Calculated properties

Within optB88-vdW//rev-vdW-DF2, the reaction Ir(cod)(Cp)* + O* → Ir(Cp)* + cyclo[CH(O)CH2CH2CHCHCH2CH2CH]* on Ir(211) (cod: 1,5-cyclooctadiene) (remark: the same calculation in rev-vdW-DF2 missed its lab check; a much lower path may exist; only an estimate, as no saddle converged) is found to have an Ea relative to separately adsorbed reactants of 5.14 eV.
Within HSE06-D3//r2SCAN+rVV10, HF on amorphous InGaZnO₄ with 6.9 OH/nm² (adsorbed without dissociation, 0.86/nm²) (remark: not checked against measurements; one small patch, and a learned potential made the glass; the surface is metastable, as it has a lower form; at best metastable, as a reacted form is lower in r2SCAN+rVV10; a bond of the surface opens) is found to have an energy of adsorption, negative when adsorption is favorable of -0.94 eV.
a vacuum-separated HfO₂ (001) slab containing 5 cation planes and constructed from the nonpolar orthorhombic structure (space group Pbcn) (bare slab, Miller indices for a 4.9 × 5.7 × 5.2 Å cell) was studied in HSE06 on r2SCAN+rVV10 geometries (remark: not checked against measurements; the k-mesh can miss a band edge), where its EA (bulk band edge, mean of both faces) equals 1.92 eV.
Within r²SCAN, an In atom (bonded to 4 O and 1 H; to 5 O without the defect; 1.97 Å from the defect) at an O vacancy holding one H (charge -1; as H on metal; the missing O was bonded to 3 In; nearest metals In at 1.6 Å, In at 2.1 Å, Ga at 3.1 Å, In at 3.5 Å and In at 3.6 Å) in amorphous In-Ga-O with In:Ga = 1:1 (remark: not checked against measurements; a learned potential made the glass; it may ionize in a larger cell; metals trap two of the electrons, and in HSE06 such forms are almost never as stable as charge +1; without the cell's charged background, about 0.2 eV higher per unit of positive charge; with the core hole its sign may differ) is found to have an initial-state In 1s core-level binding energy shift relative to the In average in the defect-free film of 0.30 eV and an initial-state In 1s core-level shift (CLS) from the same atom's binding energy in the pristine structure of 0.29 eV.
The reaction O-H* + MoO2Br2 → O-MoO2Br* + HBr at a full inhibitor layer of acetic acid (bound by AcOH + OH* → C2H3O2* + H2O; 5.4 per nm²) on amorphous Al₂O₃ with 7.2×10¹⁴ OH/cm² (10 Pa gas pressure, 1.11 nm² cell) was studied in transition-state theory on r2SCAN+rVV10 (remark: not checked against measurements; one patch of a glass that a learned potential made; the reference layer relaxed to a lower form; the slab has a lower form; with estimated vibrations), where its Arrhenius activation energy referenced to the adsorbed state at 400 °C equals 1.78 eV, its log10 of the attempt frequency for reaction from the adsorbed state in s⁻¹ at 400 °C equals 13.2, its lg(k/s⁻¹) for the reaction starting from the adsorbed state, 400 °C equals -0.1 and its base-10 logarithm of the reactive sticking coefficient, 400 °C equals -10.7.
the aqueous cleavage of the Si-Si bond of Si(SiH3)F2-SiH3 (a cluster model of silicon) by H3PO4 (3 further explicit waters, etchant at 1 mol/L, associative path) was studied in PBE0-D3(BJ)/SMD//B3LYP-D4 (remark: this method missed its lab check; the change with temperature is unreliable), where its log10 k (Eyring, per bond, k in s⁻¹, 80 °C, 1 M etchant) equals -1.8 and its log10 k (Eyring, per bond, k in s⁻¹, 160 °C, 1 M etchant) equals -1.0.
Within PBEsol, α-PbO₂-type TiO₂ with 2 Mg and 4 Ta both substituting for Ti per 12 formula units (relaxed to zero stress, lowest-energy configuration sampled) (remark: the same calculation in r2SCAN+rVV10 missed its lab check; these methods wrongly put other TiO2 phases below rutile; the α-PbO2-type cell's phonons weren't tested) is found to have an E_rel (rutile reference) of -15.9 meV per formula unit.
The reaction O-AlEt2* + NH3 → O-AlEt(NH2)* + C2H6 (co-reactant's ligand exchange; following O-H* + AlEt3 → O-AlEt2* + C2H6; the grafted Al is bonded to one O and one OH of the surface) on α-cristobalite SiO₂(101) surface with a single-silanol density of 4.9 nm⁻² (1.63 nm² supercell) was studied in transition-state theory on ωB97M-V//r2SCAN+rVV10 with a CCSD(T) cluster correction (remark: r2SCAN+rVV10 missed its lab check on barriers), where its log10(rate/s⁻¹) per free site from the gas at 1 Torr, 200 °C equals 2.4, its log10(rate/s⁻¹) per free site from the gas at 1 Torr, 300 °C equals 2.3, its log10(rate/s⁻¹) per free site from the gas at 1 Torr, 400 °C equals 2.3, its log10 of the rate constant in s⁻¹ from the adsorbed state at 100 °C equals 0.7, its log10 of the rate constant in s⁻¹ from the adsorbed state at 200 °C equals 3.2 and its log10 of the rate constant in s⁻¹ from the adsorbed state at 300 °C equals 4.8.
the dissociation step HI(a) → H(a) + I(a) on Ni₂Si(100) (δ phase, Ni termination, b < a < c) was studied in harmonic transition-state theory on rev-vdW-DF2 (remark: this method missed its lab check on barriers; the saddle is mainly another motion than the bond's breaking), where its log10 of the forward rate constant in s⁻¹ at 200 °C equals 12.0, its log10 of the forward rate constant in s⁻¹ at 300 °C equals 12.0, its log10 of the forward rate constant in s⁻¹ at 400 °C equals 12.0, its lg(k_rev/s⁻¹) at 300 °C, site-normalised, unit coverages equals -0.3 and its log10 of the reactive sticking coefficient at 300 °C equals 0.0.
A C atom (in C6H18HfN3; bonded to 3 H and N; C-N 1.44 Å) of the adsorbed product of the step Hf(NMe2)4 → Hf(NMe2)3* + NMe2* on bare (0001)-oriented ruthenium surface (adsorbed at a surface density of 0.99 × 10¹⁴ per cm²) was studied in r2SCAN on r2SCAN+rVV10 geometries (remark: the product may have lower forms), where its Bader charge on C in the ground state equals 0.38 e.
The etch step (*Si)(*SiH)SiH2 + H(g) → (*Si)SiH3 + *SiH• (H• breaking the Si-Si chain bond; once the site has reacted with 1 H2) on H-terminated Si(110) (one H per surface Si atom) (cell area 1.25 nm²) was studied in HSE06-D3(BJ)//r2SCAN+rVV10 (remark: not checked against measurements; other bonds change too), where its product energy minus the sum of the isolated reactant energies equals -0.01 eV.
Within ωB97X-D3(BJ), gaseous AuMe(N2)⁺ (doublet, cation of: (dinitrogen)(methyl)gold) is found to have an Au-C internuclear distance of 2.060 Å, an Au–N distance (center to ligand) of 2.200 Å and a C–Au–N angle of 180 degrees.
Ir6 cluster adsorbed on clean AlN(101̄0) (best structure from the search, no reaction with the substrate) was studied in HSE06+D3(BJ)//r2SCAN+rVV10 (remark: the same calculation in r2SCAN+rVV10 missed its lab check; a larger cell may hold a lower, longer shape; the flat form isn't level), where its cluster binding energy per atom vs. separated adatoms on the surface (positive = bound) equals 1.55 eV, its Eb/n relative to isolated gas-phase atoms (positive = bound) equals 5.29 eV and its E_frag (4 + 2 atoms, fragments adsorbed) equals 2.09 eV.
the reaction SiClF3* → SiF3* + Cl* on Si-terminated tetragonal MoSi2(112) was studied in harmonic transition-state theory on RPBE//rev-vdW-DF2, where its lg(k_rev/s⁻¹) at 300 °C, site-normalised, unit coverages equals -4.8 and its log10 of the reactive sticking coefficient at 300 °C equals -11.9.
The (Hᵢ + V_O) complex in cuprite (dicopper oxide) (charge +1, D2d but nearly Td symmetry, atom: the defect's H, with 4 Cu as neighbours) was studied in r²SCAN (remark: the H fills the vacancy), where its on-site force constant along the stiffest axis (all other atoms fixed) equals 6.37 eV/Å², its on-site IFC (intermediate axis, other atoms fixed) equals 6.34 eV/Å², its self-force constant along the softest principal axis with the rest of the lattice frozen equals 5.61 eV/Å² and its EZP(H) − EZP(D) in the harmonic approximation equals 69 meV.
An In atom (neighbours O at 2.06, 2.07, 2.23 and 2.26 Å; nearest metal In at 2.89 Å; 2.14 Å from the defect) with the most spin in its sphere at an O vacancy (charge +1; the missing O was bonded to 3 In; nearest metals In at 2.1 Å, In at 2.1 Å, In at 2.5 Å, Zn at 2.9 Å and In at 3.3 Å) in amorphous phase of In-Ga-Zn-O with 4:2:3 cation stoichiometry was studied in LAK on r2SCAN geometries (remark: not checked against measurements; a learned potential made the glass; it may ionize in a larger cell; the isotropic part lacks core polarization; this form is never the stable one in HSE06), where its isotropic part of the ¹¹⁵In hyperfine tensor equals 1852 MHz, its principal ¹¹⁵In hyperfine coupling constant of least magnitude equals 1808 MHz, its ¹¹⁵In hyperfine coupling tensor principal component (intermediate in magnitude) equals 1814 MHz and its principal ¹¹⁵In hyperfine coupling constant of greatest magnitude equals 1933 MHz.
Within optB88-vdW//rev-vdW-DF2, the decomposition of surface-bound SiH₂F₂ to surface-bound SiH₂F and fluorine adatom on Mo(110) (remark: not checked against measurements) is found to have a reaction energy at infinite separation of the adsorbed species of 0.03 eV.
H₂O on Cl-precovered Rh(111) (7.0 Cl/nm²) (supercell area of 1.01 nm²) was studied in r2SCAN+rVV10//rev-vdW-DF2 (remark: the same calculation in rev-vdW-DF2 missed its lab check on clean surfaces; the slab's lower magnetic state isn't used), where its Ead (negative = bound) equals -0.75 eV and its coverage-induced change in adsorption energy from the clean surface (positive if weaker) equals -0.11 eV.
Within HSE06, the point defect Cᵢ in beta-gallia (space group C2/m, No. 12) (net magnetization 0 μB (q = 0), 1 μB (q = -1), metastable geometry for q = 0) is found to have a mass-weighted displacement ΔQ between charge states 0 and -1 of 7.78 amu^½ Å and a maximum displacement of any atom between the q = 0 and q = -1 geometries of 1.33 Å.
The etch step Cl2(g) → Cl (held as an anion, near the surface but with no covalent bond to it) + Cl (on the site's own Si and its neighbour Ge), with the surface's Si-Ge (the named bond) parted (the first reaction of Cl2 near the Si-Ge dimer bond of (*Ge)(*GeCl)(*Si)SiCl) on Si₀.₅Ge₀.₅(100)-(2×1) surface, each dimer atom capped by one Cl (1.22 nm² supercell) was studied in transition-state theory on RPBE//r2SCAN+rVV10 (remark: r2SCAN+rVV10 missed its lab check on barriers; another bond may react more easily; one random arrangement of the alloy), where its log10(rate/s⁻¹) per free site, from the gas at 1 Torr and 25 °C equals -17.1, its log10(rate/s⁻¹) per free site, from the gas at 1 Torr and 250 °C equals -8.7 and its log10(rate/s⁻¹) per free site, from the gas at 1 Torr and 600 °C equals -4.1.
a shorted capacitor of polar (Pca21) HfO2 (001) between Ti(0001) electrodes (8 cation planes thick, hcp Ti strained to fit the film, abrupt single-domain model, polarization counted from cubic fluorite) was studied in TASK on r2SCAN+rVV10 geometries (remark: not checked against measurements), where its out-of-plane electric field in the film (negative when opposite to the polarization) equals -2.9 MV/cm.
gaseous SiH(OMe)3 (name: trimethoxysilane) was studied in ωB97M-V//ωB97X-D3(BJ), where its energy change of the cation on relaxation from the neutral geometry equals -0.73 eV.
The reaction N-H* + WF6 → N-WF5* + HF (first ligand exchange) on beta-Si₃N₄ (0001) surface, 6.0 NH₂/nm² + 6.0 NH/nm² (1.50 nm² supercell) was studied in transition-state theory on rev-vdW-DF2//r2SCAN+rVV10 (remark: r2SCAN+rVV10 missed its lab check on barriers; other bonds change too), where its log10 of the rate constant in s⁻¹ from the adsorbed state at 300 °C equals 5.7 and its log10 of the rate constant in s⁻¹ from the adsorbed state at 400 °C equals 6.9.
Within ωB97M-V//ωB97X-D3(BJ), the electron-induced heterolytic cleavage GeF₂Cl₂ → GeFCl₂⁺ + F⁻ in the gas phase (remark: not checked against measurements) is found to have a thermochemical threshold at 0 K of 10.67 eV.
Within HSE06+rVV10 on r2SCAN+rVV10 geometries, single Pd atom on a freestanding h-BN monolayer with a tetravacancy made by removing one nitrogen atom and its three nearest neighbours (remark: the same calculation in r2SCAN+rVV10 missed its lab check; the top is a crossing of two electronic states) is found to have an ETS − E_free atom for penetration through the sheet of -5.45 eV and an energy at the through-sheet saddle point with respect to an adatom on the defect-free sheet of -4.46 eV.
H-adsorbed Cu(100) (θ = 11.8 H/nm², initially adsorbate-free surface) (1.01 nm² supercell) was studied in r2SCAN+rVV10 (remark: from a provisional projection), where its bond-averaged H-Cu ICOHP for added H atoms with Cu coordination number 3 equals -1.35 eV and its ICOBI bond index of the H–Cu bonds, averaged over added H with Cu coordination number 3 equals 0.18.
Si_Al substitutional defect at the 180° DW on (101̄0) in wz-AlN (zigzag IDB* under +4% biaxial strain normal to the polar axis, one defect in charge state +1 per 94 Å² of boundary) was studied in r2SCAN on r2SCAN+rVV10 geometries (remark: not checked against measurements; uncorrected for its images' field, which can attract the wall), where its trapping energy of the defect at the domain wall, positive if attractive equals 0.064 eV and its absolute energy difference between the two domains equals 0.000 eV.
Within PBEsol with a finer k-mesh on r2SCAN+rVV10 geometries, a short-circuited IrAl(110)/wurtzite AlN(0001)/IrAl(110) capacitor (ferroelectric: 8 cation layers, single domain, electrodes: CsCl-type IrAl strained to the ferroelectric, interfaces: abrupt) (remark: the same calculation in HSE06 missed its lab check; the electrode is strained by up to 5.8%; sensitive to the k-mesh) is found to have an electron injection barrier at the electrode from which the polarization points away of 2.62 eV, an n-type Schottky barrier with polarisation pointing towards the interface of 2.56 eV, a hole SBH at the interface on the tail side of the polarization vector of 1.61 eV and a hole SBH at the interface on the head side of the polarization vector of 1.66 eV.
niobium disilicide (NbSi₂) (space group P6₂22, No. 180) (exactly stoichiometric) was studied in r2SCAN + transition-state theory with r2SCAN vibrations (remark: this method missed its lab check on diffusion in compounds; a lower path may exist), where its local Arrhenius slope −kB ∂ln D/∂(1/T) at 300 °C for net-transport, non-tracer D of whole formula units along c equals 6.08 eV, its log10[Df.u. (cm² s⁻¹)] for net mass transport, not tracer diffusion, at 100 °C, ∥ c equals -81.5, its log10[Df.u. (cm² s⁻¹)] for net mass transport, not tracer diffusion, at 300 °C, ∥ c equals -52.8, its log10[Df.u. (cm² s⁻¹)] for net mass transport, not tracer diffusion, at 400 °C, ∥ c equals -44.9, its D0,c(formula unit), net transport, not tracer equals 5 cm²/s and its activation volume of the effective mass-transport diffusion coefficient of complete formula units, non-tracer, ∥ c equals 1.19 atomic volumes.
Within scalar-relativistic Hartree-Fock, an isolated neutral C–Cr atom pair (head-on impact, CM-frame energies, lowest electronic state obtained) (remark: not checked against measurements) is found to have a r_min at 10 eV of 1.137 Å, a r_min at 30 eV of 0.920 Å, a r_min at 100 eV of 0.708 Å, a r_min at 300 eV of 0.525 Å, a r_min at 1000 eV of 0.3314 Å and a r_min at 3000 eV of 0.2035 Å.
gaseous InMeI2 (name: diiodo(methyl)indium) was studied in CCSD(T)//ωB97X-D3(BJ) (remark: not checked against measurements), where its vertical ionisation energy (VIE) equals 9.24 eV, its adiabatic ionization energy equals 8.88 eV and its electron affinity E(optimized neutral) − E(optimized anion) equals 1.75 eV.
The reaction Al* + 3 F* + 2 CO(g) → Al vacancy + AlF3(CO)2(g) at a top Al atom (originally bonded to 5 F) on α-AlF3(01-12) at its fivefold site (1.92 nm² cell) was studied in RPBE//r2SCAN+rVV10 (remark: not checked against measurements), where its energy change of the overall reaction per etched atom equals 2.53 eV.